Computed values

Compound  Symmetry  Case  Theory  Result
LaBiTc2O10  P1  gap: HSE06, wavelength: 589, thickness: 500  r²SCAN with spin-orbit coupling, by independent particles and with the shift to HSE06's gap  difference in optical absorption threshold between polarizations including spin-orbit interaction 0.03 eV; α at 589 nm with spin–orbit interaction 0 per μm; maximum theoretical photovoltaic efficiency of a 500 nm thick absorber layer including spin-orbit coupling 2.6 %; ion-clamped dielectric constant (independent-particle approximation, SOC included) 4.90; Abbe number including spin–orbit coupling 13.5
Ca3Mg2Cu2Sb4  P-3m1  gap: own, wavelength: 589, thickness: 500  r²SCAN with spin-orbit coupling, by independent particles and with the shift to r²SCAN's gap  difference in optical absorption threshold between polarizations including spin-orbit interaction 0.54 eV; α at 589 nm with spin–orbit interaction 23.27 per μm; maximum theoretical photovoltaic efficiency of a 500 nm thick absorber layer including spin-orbit coupling 0.7 %; ion-clamped dielectric constant (independent-particle approximation, SOC included) 11.88
Na16In4GeTe12  I23  gap: HSE06, wavelength: 248, thickness: 500  r²SCAN with spin-orbit coupling, by independent particles and with the shift to HSE06's gap  difference in optical absorption threshold between polarizations including spin-orbit interaction 0.00 eV; α at 248 nm with spin–orbit interaction 87.83 per μm; maximum theoretical photovoltaic efficiency of a 500 nm thick absorber layer including spin-orbit coupling 28.0 %; ion-clamped dielectric constant (independent-particle approximation, SOC included) 6.32